According to r²SCAN, mercury (Cmmm) has a dNN(Hg–Hg) of 2.97 angstrom.

At the r2SCAN+rVV10 level, Sr3P (R-3m) shows a shortest Sr–P distance of 3.00 angstrom and a dNN(Sr–Sr) of 4.04 angstrom.

At the r²SCAN level, Sc3CoGa3Sn2 (P-62m) shows a shortest Co–Ga distance of 2.55 angstrom, a shortest Sc–Co distance of 2.58 angstrom and a shortest Ga–Sn distance of 2.80 angstrom.

According to r²SCAN, LiS2 (P21/c) has a dNN(S–S) of 2.05 angstrom and a shortest Li–S distance of 2.49 angstrom.

According to r²SCAN, Ca6Pd2Si (P-62m) has a shortest Ca–Pd distance of 2.94 angstrom and a shortest Ca–Si distance of 3.09 angstrom.

At the r²SCAN level, AuIn (Pnma) shows a shortest Au–In distance of 2.81 angstrom.

At the r²SCAN level, Zr2NiZn6 (P-3m1) shows a shortest Ni–Zn distance of 2.40 angstrom and a shortest Zr–Zn distance of 2.88 angstrom.

According to r²SCAN, Ti3RhAl2C (Fd-3m) has a shortest Ti–C distance of 2.16 angstrom and a shortest Rh–Al distance of 2.51 angstrom.

According to r²SCAN, Co5Pt (Cm) has a dNN(Co–Co) of 2.41 angstrom and a shortest Co–Pt distance of 2.53 angstrom.

According to r²SCAN, Nb5Ge2As (I4/mcm) has a dNN(Ge–Ge) of 2.55 angstrom, a shortest Nb–Ge distance of 2.60 angstrom and a shortest Nb–As distance of 2.76 angstrom.

According to r2SCAN+rVV10, SmAg(C2O4)(SO4)·2H2O (P21/c) has a shortest H–O distance of 0.97 angstrom, a shortest C–O distance of 1.24 angstrom, a shortest S–O distance of 1.46 angstrom, a shortest Ag–O distance of 2.25 angstrom and a shortest Sm–O distance of 2.39 angstrom.

According to r²SCAN, Mg2Ga4Al (I4/mmm) has a dNN(Ga–Ga) of 2.58 angstrom, a shortest Ga–Al distance of 2.69 angstrom and a shortest Mg–Ga distance of 2.87 angstrom.

At the r2SCAN+rVV10 level, Ga4SnSe7 (Pmn21) shows a shortest Ga–Se distance of 2.34 angstrom and a shortest Sn–Se distance of 2.76 angstrom.

At the r²SCAN level, Y2PtAu3 (Pmm2) shows a dNN(Au–Au) of 2.66 angstrom, a shortest Pt–Au distance of 2.68 angstrom, a shortest Y–Pt distance of 2.94 angstrom and a shortest Y–Au distance of 3.02 angstrom.

According to r²SCAN, SrCaAg2 (Amm2) has a dNN(Ag–Ag) of 2.86 angstrom, a shortest Ca–Ag distance of 3.20 angstrom and a shortest Sr–Ag distance of 3.29 angstrom.

At the r2SCAN+rVV10 level, Li2TlReBr8 (P-1) shows a shortest Li–Br distance of 2.48 angstrom, a shortest Re–Br distance of 2.49 angstrom and a shortest Tl–Br distance of 2.93 angstrom.

According to r²SCAN, Hf2Fe5B4 (Fmmm) has a shortest Fe–B distance of 1.96 angstrom and a shortest Hf–B distance of 2.61 angstrom.

According to r²SCAN, Hf2Pd2AlSb (I-42d) has a shortest Hf–Pd distance of 2.64 angstrom, a shortest Pd–Al distance of 2.68 angstrom and a shortest Pd–Sb distance of 2.73 angstrom.

According to r²SCAN, Ba8Pt5 (Amm2) has a shortest Ba–Pt distance of 3.11 angstrom.

According to r²SCAN, HfNi2Ga5 (I4/mmm) has a shortest Ni–Ga distance of 2.39 angstrom and a shortest Hf–Ga distance of 2.80 angstrom.

At the r²SCAN level, Mo2Zn9Al3 (P-3m1) shows a shortest Mo–Al distance of 2.62 angstrom and a dNN(Zn–Zn) of 2.62 angstrom.

According to r²SCAN, ZrTc2 (P63/mmc) has a dNN(Tc–Tc) of 2.52 angstrom and a shortest Zr–Tc distance of 3.05 angstrom.

At the r²SCAN level, Ni6SbAs (P4/mmm) shows a shortest Ni–As distance of 2.50 angstrom, a dNN(Ni–Ni) of 2.50 angstrom and a shortest Ni–Sb distance of 2.57 angstrom.

According to r2SCAN+rVV10, Sr2AgP (R-3m) has a shortest Sr–P distance of 3.01 angstrom and a shortest Sr–Ag distance of 3.38 angstrom.